Simulation summary

Compound	System	Method	Remark	Defect level (+2/+1) above E_V of a-ZrO2 [eV]	Defect level (+1/0) above E_V of a-ZrO2 [eV]
oxygen interstitial near the heterointerface of an amorphous ZrO2 film on amorphous Al2O3	2.6 Å into the amorphous Al2O3 from interface 2, bonded to 2 Al + 1 O at charge +2, bonded to 3 Al at charge -2	HISS	one site in one model; a metastable level in HSE06; the same calculation in HSE06 missed its lab check	1.96	1.20